Q: What does HSE06 hybrid DFT give for Ca2GaO4Rb [Cmcm]?
A: The calculated E_gap is 4.5 eV.

Q: What does r2SCAN meta-GGA give for ordered LaIn0.75Ga0.25 [P4/mmm]?
A: The 5p orbital population per In atom (occupied states) is 1.9, the occupied In 5p band center relative to the Fermi level is -1.45 eV, the 4s orbital population per Ga atom (occupied states) is 1.3, the occupied Ga 4s band center relative to the Fermi level is -5.95 eV, the 4p orbital population per Ga atom (occupied states) is 1.9 and the occupied Ga 4p band center relative to the Fermi level is -1.50 eV.

Q: What does r2SCAN meta-GGA give for Ca3MgPd8 [R3m]?
A: The E_f is -0.6 eV per atom.

Task: estimate the r2SCAN meta-GGA result for Al3Co2Fe3 [R3m].
Answer: total magnetic moment per atom 0.0 μB per atom

Q: What does r2SCAN meta-GGA give for Al4Ni3Ru [P4/mmm]?
A: The bulk resistivity times mean free path along the axis where the product is largest is 25.3 ×10⁻¹⁶ Ω m².

Task: estimate the r2SCAN+SOC result for K3LuO8P2 [P2_1/m].
Answer: energy separation of the spin-split valence bands 0.00 meV, valence-band spin-splitting constant 0.00 eV Å, CB spin splitting 0.00 meV and SOC-induced spin-splitting parameter α (conduction band) 0.00 eV Å

Q: What does r2SCAN shifted to the HSE06 gap give for Na2O3Se [P2_1/c]?
A: The n(0) is 1.71, the electronic dielectric constant is 2.93, the refractive index at 589 nm is 1.74, the double refraction at long wavelengths is 0.144, the birefringence at 589 nm is 0.155 and the Abbe number V_d is 38.

Q: What does r2SCAN meta-GGA give for CuAu2 [I4/mmm]?
A: The volume is 16 Å³/atom.

Q: What does r2SCAN+U give for Au2FeO6Sc [C2/c]?
A: The calculated smallest direct gap is 0.97 eV and the calculated fundamental gap including spin–orbit effects is 0.96 eV.

Task: estimate the r2SCAN meta-GGA result for Sr3Pd16O32 [P-1].
Answer: volume 12 Å³/atom

Q: What does r2SCAN meta-GGA give for GaGdO12Rb2Si4 [C2/c]?
A: The magnetic transition temperature from mean-field theory (MFT) is 1.2 K, the Curie-Weiss temperature θ_CW is -1.2 K, the energy span of the magnon dispersion is 0.089 meV and the maximum magnon velocity v_max is 0.050 km/s.

Task: estimate the r2SCAN meta-GGA result for Pt2RhIn [I4/mmm].
Answer: Pt atomic magnetic moment μ(Pt) 0.28 μ_B and Rh atomic magnetic moment μ(Rh) 0.86 μ_B

Q: What does r2SCAN meta-GGA give for Cu4SrZn9 [I4/mcm]?
A: The plasma energy is 4.51 eV, the root-mean-square Fermi velocity is 5.60 ×10⁵ m/s, the product of resistivity and mean free path is 14.7 ×10⁻¹⁶ Ω m², the smallest principal plasma frequency is 4.47 eV, the maximum plasma energy ħω_p is 4.53 eV and the ρλ along the most favorable axis is 14.2 ×10⁻¹⁶ Ω m².

Q: What does r2SCAN meta-GGA give for Au6Mn [P4/mmm]?
A: The compression modulus is 127 GPa.

Q: What does r2SCAN+rVV10 give for AsBiY2 [R-3m]?
A: The compression modulus is 71 GPa.

Task: estimate the r2SCAN meta-GGA result for ZrAu4Ga2 [R-3m].
Answer: abs. cross section per particle volume (small sphere in water, 400–700 nm) 19 μm²/μm³ and abs. cross section per particle volume (small sphere in water, 700–1350 nm) 4.9 μm²/μm³

Task: estimate the r2SCAN meta-GGA result for Ca2Pt9Al16 [Immm].
Answer: abs. cross section per particle volume (small sphere in water, 400–700 nm) 21 μm²/μm³ and abs. cross section per particle volume (small sphere in water, 700–1350 nm) 4.8 μm²/μm³

Task: estimate the r2SCAN meta-GGA result for Mo4Nb3W4 [C2/m].
Answer: bulk resistivity times mean free path along the axis where the product is largest 9.96 ×10⁻¹⁶ Ω m²

Task: estimate the r2SCAN meta-GGA result for GaPd2Sr2Zn [Ibam].
Answer: reflection dip wavelength λ_dip 430 nm and minimum reflectance of the dip 47 %

Q: What does r2SCAN meta-GGA give for Zr3TlIn2 [P4/mmm]?
A: The abs. cross section per particle volume (small sphere in water, 400–700 nm) is 13 μm²/μm³ and the abs. cross section per particle volume (small sphere in water, 700–1350 nm) is 6.5 μm²/μm³.

Task: estimate the r2SCAN meta-GGA result for GeRh2SiY [I4mm].
Answer: nearest-neighbour Rh–Si distance 2.36 Å, nearest-neighbour Rh–Ge distance 2.47 Å and nearest-neighbour Y–Ge distance 3.12 Å

Q: What does r2SCAN+rVV10 give for AsPSr2Zn [Cmc2_1]?
A: The electron band mass is 0.24 m0.

Q: What does r2SCAN+rVV10 give for BiCdISe2 [C2/m]?
A: The E_f is -0.6 eV per atom.

Task: estimate the r2SCAN+rVV10 result for AsSe2 [C2/m].
Answer: elastic constant C11 95.1 GPa, elastic constant C12 31.6 GPa, elastic constant C13 20.7 GPa, elastic constant C22 86.4 GPa, elastic constant C23 10.3 GPa and elastic constant C33 25.7 GPa

Task: estimate the r2SCAN meta-GGA result for Cs2O4W [Pnma].
Answer: E_f -2.4 eV per atom

Task: estimate the r2SCAN meta-GGA result for CuFe2Ni6 [C2/m].
Answer: Fe atomic magnetic moment μ(Fe) 3.11 μ_B and Cu atomic magnetic moment μ(Cu) 0.04 μ_B

Q: What does r2SCAN meta-GGA give for Al2Ru3Si3 [P-1]?
A: The compression modulus is 198 GPa.

Task: estimate the r2SCAN+U result for BiFePtO6 [P-31c].
Answer: 5d orbital population per Pt atom (occupied states) 7.5, occupied Pt 5d band center relative to the Fermi level -4.17 eV, 2p orbital population per O atom (occupied states) 4.9 and occupied O 2p band center relative to the Fermi level -3.52 eV

Task: estimate the r2SCAN meta-GGA result for Co2FePt3 [Cmmm].
Answer: plasma energy 5.71 eV, root-mean-square Fermi velocity 5.57 ×10⁵ m/s, product of resistivity and mean free path 12.0 ×10⁻¹⁶ Ω m², smallest principal plasma frequency 5.43 eV, maximum plasma energy ħω_p 5.96 eV and ρλ along the most favorable axis 10.5 ×10⁻¹⁶ Ω m²

Task: estimate the HSE06 hybrid DFT result for CsLi2Sb [Pmmn].
Answer: calculated smallest direct gap 1.45 eV, calculated fundamental gap including spin–orbit effects 1.39 eV and calculated minimum vertical band gap in the presence of SOC 1.39 eV

Task: estimate the r2SCAN meta-GGA result for SrCrU2N5 [Immm].
Answer: electron band mass 2.90 m0

Q: What does r2SCAN+rVV10 give for LiTe3Y2 [Immm]?
A: The calculated E_gap is 0.0 eV.